First-principles data

Calculations on a neutral Mg-on-La antisite (12-fold site) in Ag4La3Mg (#123) (32-atom host supercell) with DFT-PBEsol yield a density of states within about 0.4 eV of the Fermi level of 0.878 states/eV per atom.

With DFT-PBEsol, we obtain for a neutral Pt-on-Cr antisite in CrPt3 (#139) (32-atom host supercell) a density of states within about 0.4 eV of the Fermi level of 1.081 states/eV per atom, a spin polarisation near the Fermi level of 5.51 %, a net spin moment of the cell of 1.958 μB and a largest spin moment on one atom of 2.583 μB.

With DFT (r2SCAN), we obtain for Ru-site Au in Ge2MgRu2 (#127) (on 1 of 12 sublattice sites) a density of states within about 0.4 eV of the Fermi level of 0.341 states/eV per atom.

Calculations on In substituting for Bi in BaPd4Bi2 (P42/mnm) (1 in 8) with DFT (r2SCAN) yield a density of states within about 0.4 eV of the Fermi level of 0.528 states/eV per atom.

Calculations on Ba2PPd6Sn (#166) with r²SCAN+SOC (remark: doubtful: the average over energy may be far from the value at the Fermi level itself, and can even change the other way) yield a density of states within about 0.4 eV of the Fermi level of 0.368 states/eV per atom.

Calculations on Au2InMg3 (#26) with DFT (r2SCAN) yield a density of states within about 0.4 eV of the Fermi level of 0.276 states/eV per atom.

With hybrid DFT (HSE06), we obtain for Ir-site Ag (site 2 of 3) in Ir2RhW (#38) (on 1 of 16 sublattice sites) a density of states within about 0.4 eV of the Fermi level of 0.464 states/eV per atom.

Calculations on Sn substituting for Ga in Ta2MoGa (P4/mmm) (1 in 8) with DFT-PBEsol yield a density of states within about 0.4 eV of the Fermi level of 0.593 states/eV per atom.

Calculations on a neutral vacant In site in InN2Ti4Zn (#187) (32-atom host supercell) with DFT-PBEsol yield a density of states within about 0.4 eV of the Fermi level of 0.592 states/eV per atom.

With hybrid DFT (HSE06), we obtain for a neutral vacant O site in CsO6Te2 (#227) (36-atom host supercell) a density of states within about 0.4 eV of the Fermi level of 0.025 states/eV per atom.

Calculations on a neutral Si-on-Te antisite (site 2 of 2) in As3Sc8SiTe4 (#166) (32-atom host supercell) with r²SCAN+SOC yield a density of states within about 0.4 eV of the Fermi level of 0.327 states/eV per atom.

With DFT (LDA), we obtain for Sc substituting for Ta in TaFe4Zn (F-43m) (1 in 4) a density of states within about 0.4 eV of the Fermi level of 0.883 states/eV per atom, a spin polarisation near the Fermi level of -8.00 %, a net spin moment of the cell of 20.42 μB and a largest spin moment on one atom of 1.410 μB.

With r²SCAN+SOC, we obtain for a neutral Rh vacancy (site 1 of 3) in La2Rh4CuSn3 (P-4m2) (30-atom cell) a density of states within about 0.4 eV of the Fermi level of 0.592 states/eV per atom.

Calculations on O-site S (next to 2 Ir) in Ca2Ir2O7 (#141) (on 1 of 28 sublattice sites) with SCAN+rVV10 yield a density of states within about 0.4 eV of the Fermi level of 0.665 states/eV per atom.

With DFT-PBEsol, we obtain for Pt-site Ag (4-fold site) in Ge4PdPt3Y2 (#21) (on 1 of 9 sublattice sites) a density of states within about 0.4 eV of the Fermi level of 0.460 states/eV per atom.

Calculations on As8Se3 (#166) with rVV10 yield a density of states within about 0.4 eV of the Fermi level of 0.116 states/eV per atom.

Calculations on CV3 (#63) with hybrid DFT (HSE06) yield a density of states within about 0.4 eV of the Fermi level of 0.355 states/eV per atom.

With hybrid DFT (HSE06), we obtain for a neutral Pd-on-Zn antisite in TiPdZnAl (F-43m) (32-atom cell) a density of states within about 0.4 eV of the Fermi level of 0.316 states/eV per atom.

With DFT (r2SCAN), we obtain for a neutral N interstitial defect in ClLa5Sn3 (#193) (36-atom host supercell) (remark: doubtful: the average over energy may be far from the value at the Fermi level itself, and can even change the other way) a density of states within about 0.4 eV of the Fermi level of 0.675 states/eV per atom.

With r²SCAN+SOC, we obtain for B-site C in B2Rh5Sc2Ti (#127) (on 1 of 8 sublattice sites) a density of states within about 0.4 eV of the Fermi level of 0.304 states/eV per atom.

Calculations on Co-site Ir (next to 5 Co, 2 Nb and 6 Ti) in Co6NbTi5 (#12) (on 1 of 12 sublattice sites) with hybrid DFT (HSE06) (remark: doubtful: the cell isn't fully relaxed) yield a density of states within about 0.4 eV of the Fermi level of 0.458 states/eV per atom.

With r²SCAN+SOC, we obtain for a neutral Sc interstitial in Sc6Sb2As3Te (C2/m) (36-atom cell) a density of states within about 0.4 eV of the Fermi level of 0.411 states/eV per atom.

Calculations on Sn-site Ga (site 2 of 8) in ordered Sn0.5Ge0.1875Si0.3125 (#6) (on 1 of 16 sublattice sites) with r²SCAN+SOC yield a density of states within about 0.4 eV of the Fermi level of 0.112 states/eV per atom.

With DFT-PBEsol, we obtain for HfZr2 (P-62m) a density of states within about 0.4 eV of the Fermi level of 1.097 states/eV per atom.